First-principles data

Sc2SeI2 (space group P-3m1) by r²SCAN → formation energy -1.56 eV/atom
KMnAs (space group P4/nmm) by r2SCAN+rVV10 → formation energy -0.69 eV/atom
Sr2PtBr2 (space group R-3m) by rev-vdW-DF2 → formation energy -1.52 eV/atom
CoNi2Ga2Ge (space group Cmmm) by r²SCAN → formation energy -0.26 eV/atom
Sc2HfSnB (space group P4/mmm) by r²SCAN → formation energy -0.61 eV/atom
CaRuSn (space group P4/nmm) by r2SCAN+rVV10 → formation energy -0.45 eV/atom
HgO (space group Cmcm) by r2SCAN+rVV10 → formation energy -0.40 eV/atom [measured: HgO (yellow, orthorhombic, Pnma): formation enthalpy -90.83 kJ/mol (298 K)]
RbHgF3 (space group P21/m) by r²SCAN → formation energy -2.10 eV/atom
ZrPO3N (space group Cc) by r2SCAN+D4 → formation energy -2.64 eV/atom
Cs2LiScCl6 (space group Fm-3m) by HSE → formation energy -2.23 eV/atom
PaRu2Ga (space group P4/mmm) by r²SCAN → formation energy -0.34 eV/atom
SrSn2 (space group P-3m1) by r²SCAN → formation energy -0.59 eV/atom
MnNiAs2 (space group P-3m1) by r²SCAN → formation energy -0.35 eV/atom
GeSi (space group P63mc) by r²SCAN → formation energy 0.02 eV/atom
Y2CH (space group I41/amd) by r²SCAN → formation energy -0.51 eV/atom
K2CdCl2F2 (space group I4/mmm) by r²SCAN → formation energy -2.37 eV/atom
Li4Ba3Sb4 (space group Immm) by r²SCAN → formation energy -1.07 eV/atom
rocksalt gadolinium nitride by r²SCAN → formation energy -1.78 eV/atom [measured: formation enthalpy -331 kJ/mol (rock salt)]
rocksalt ytterbium arsenide by r2SCAN+rVV10 → formation energy -1.43 eV/atom [measured: formation enthalpy -61.8 kcal/mol (NaCl structure)]
KPt7(CN)15 (space group C2) by r²SCAN → formation energy 0.14 eV/atom
CaCuN (space group P4/mmm) by r²SCAN → formation energy -0.57 eV/atom
Sr2Pb3 (space group P4/mbm) by r²SCAN → formation energy -0.60 eV/atom
Na2ZnBr4 (space group Pmn21) by r2SCAN+rVV10 → formation energy -1.42 eV/atom
Li2HgZn (space group F-43m) by r2SCAN+rVV10 → formation energy -0.29 eV/atom